Calculations on the recoil ejection of HfCl from the surface of reconstructed m-HfO₂(001) (initially bare) with 2.8 per nm² of O→2 Cl substitutions (outward normal kick, whole HfCl moiety with shared ligands, anchored by 5 Hf-O, 1 Hf-Cl and 1 Cl-Hf bonds, Hf 3.62 Å below the highest atom, 1.06 nm² cell, 0 K) with PBEsol on r²SCAN geometries (remark: not checked against measurements) yield a ΔE for removal of neutral HfCl to infinity (all atoms frozen) of 20.87 eV. With r²SCAN+rVV10 on r²SCAN geometries, we obtain for the recoil ejection of Mg from the surface of initially bare MgO(100), with O replaced by 2 F at 2.8 per nm² (T = 0 K, cell area A = 1.41 nm², outward recoil ⊥ surface, outermost Mg bound to 4 substrate F atoms) (remark: not checked against measurements) an unrelaxed removal energy of neutral Mg (all atoms fixed) of 14.15 eV.